Calculations on the V8AlGe2(001) surface (C2/m) (5.6 Å film) with r²SCAN+D3(BJ)-ATM (remark: doubtful: it includes the strain energy of another functional's geometry) yield a surface energy γ of 2.87 J m-2.
With r2SCAN, we obtain for the CsCdAs(100) surface (P4/nmm) (13.8 Å film) a surface energy γ of 0.37 J m-2.
With HSE06, we obtain for the Mg2Au9(001) surface (C2/m) (6.2 Å film) (remark: doubtful: it includes the strain energy of another functional's geometry) a surface energy γ of 1.08 J m-2.
With r2SCAN, we obtain for the (010) surface of Y2IrNi (Amm2) (7.7 Å film) a surface energy γ of 1.42 J m-2.
Calculations on the (11-20) surface of Sc2Te3 (R-3) (10.6 Å film) with SevenNet-l3i5 (machine-learned potential) yield a surface energy γ of 0.44 J m-2.
With MACE-MPA-0 (machine-learned potential), we obtain for the Ca5Ag4Zn(110) surface (P4/mmm) (5.2 Å film) a surface energy γ of 0.51 J m-2.
With PBEsol, we obtain for the In3Te(11-20) surface (R-3m) (8.2 Å film) a surface energy γ of 0.37 J m-2.
Calculations on the (100) surface of TiCo (Pnma) (5.2 Å film) with HSE06 (remark: doubtful: it includes the strain energy of another functional's geometry) yield a surface energy γ of 2.50 J m-2.
Calculations on the Y6MnSn2(10-10) surface (P-62m) (14.0 Å film) with PBEsol yield a surface energy γ of 1.13 J m-2.
With HSE06, we obtain for the Ca2Ti3O8(110) surface (C2/m) (10.4 Å film) a surface energy γ of 0.88 J m-2.
Calculations on the (110) surface of Nb8Ni (I4/mmm) (13.5 Å film) with HSE06 (remark: doubtful: it includes the strain energy of another functional's geometry) yield a surface energy γ of 2.61 J m-2.
Calculations on the (110) surface of Co2ZnAl3 (P4/mmm) (4.0 Å film) with r2SCAN yield a surface energy γ of 1.60 J m-2.
Calculations on the indium sulphide(010) surface (Fddd) (10.7 Å film) with r²SCAN+D3(BJ)-ATM yield a surface energy γ of 0.45 J m-2.
Calculations on the FePd2Ni5(100) surface (I4/mmm) (7.3 Å film) with EAM (force field) yield a surface energy γ of 1.69 J m-2.
Calculations on the CuAl4(110) surface (I4/mmm) (6.0 Å film) with PET-MAD-S 1.6 (machine-learned potential) yield a surface energy γ of 1.24 J m-2.
Calculations on the (010) surface of Ga4BNP4 (Cm) (3.6 Å film) with HSE03 (remark: doubtful: it includes the strain energy of another functional's geometry) yield a surface energy γ of 0.44 J m-2.
With vdW-DF3-opt2, we obtain for the NbRuRhAl(110) surface (P4mm) (6.3 Å film) (remark: doubtful: it includes the strain energy of another functional's geometry) a surface energy γ of 2.32 J m-2.
With WC, we obtain for the KAuCl2(11-20) surface (P63/mmc) (7.4 Å film) (remark: doubtful: it includes the strain energy of another functional's geometry) a surface energy γ of 0.13 J m-2.
Calculations on the (010) surface of YNbO4 (P2/c) (16.2 Å film) with MACE-MPA-0 (machine-learned potential) yield a surface energy γ of 1.09 J m-2.
Calculations on the (010) surface of CsSnFBr2 (P21/m) (6.6 Å film) with HSE06 yield a surface energy γ of 0.15 J m-2.
Calculations on the Sc2RuPd(110) surface (P4/mmm) (9.1 Å film) with r2SCAN yield a surface energy γ of 1.85 J m-2.
Calculations on the HfFe4Ge2(100) surface (P42/mnm) (3.5 Å film) with HSE06 (remark: doubtful: it includes the strain energy of another functional's geometry) yield a surface energy γ of 1.72 J m-2.
With HSE06, we obtain for the InGa4P4As(010) surface (Cm) (5.9 Å film) a surface energy γ of 0.81 J m-2.
Calculations on the YCoGe2(001) surface (Cmcm) (8.2 Å film) with HSE06 (remark: doubtful: it includes the strain energy of another functional's geometry) yield a surface energy γ of 1.29 J m-2.